DFT results

WC predicts that europium indium oxide (Eu₃InO) in No. 221 has a magnetization M of 4.20 μB/atom. vdW-DF2 predicts that the Ba-Sr-Sn compound BaSrSn in No. 216 has a Poisson's ratio (Hill) of 0.274, a longitudinal wave velocity of the polycrystalline aggregate of 3.039 km/s, an isotropic aggregate VS of 1.697 km/s and a Debye characteristic temperature from elastic data of 153.7 K. HISS gives Br4 Cl2 In1 Rb1 Sn1 in No. 5 a CBM effective mass of 0.86 m_e. PBEsol gives strontium palladium selenide (Sr₂PdSe) in No. 166 (remark: doubtful) an ε∞ (isotropic average) of 11.66 and a polarization-averaged long-wavelength refractive index of 3.414. PET-OMat-S (machine-learned potential) predicts that lanthanum telluride (La₅Te) in No. 123 has a cell volume per atom of 35.7 Å³ per atom. LDA predicts that Al2 As1 In2 Sb3 in No. 115 has a single-crystal elastic constant C33 of 77.06 GPa, a single-crystal elastic constant C44 of 34.67 GPa, a Poisson's ratio (Hill) of 0.289, a Vickers hardness HV from an empirical formula of 4.132 GPa, a longitudinal wave velocity of the polycrystalline aggregate of 4.217 km/s and an isotropic aggregate VS of 2.297 km/s. r²SCAN gives Al3 As5 B1 Ga1 in No. 160 (-2.25% biaxial (0001) strain at constant perpendicular cell length) a lowest ω_opt(Γ) (< 0 if imaginary) of 50.62 1/cm. HSE06 gives Mg2Mn3O8 in P63mc a largest single-site spin moment (m_max) of 2.731 μ_B. LDA (VWN) gives Ge1 Pd2 S8 Si1 in No. 2 (remark: doubtful: it includes the strain energy of another functional's geometry) an enthalpy of mixing ΔH_mix from the C2/m end members PdSiS₄ and PdGeS₄ of 1.717 meV per atom. r²SCAN gives Sc4MoWN8 in F222 a CBM effective mass of 0.41 m_e. PBEsol gives ScPt2In in I-4m2 a bulk modulus of 164 GPa. BLYP predicts that YGaAl2N4 in Pmm2 has a directionally averaged hole effective mass (harmonic mean) of 1.593 m_e.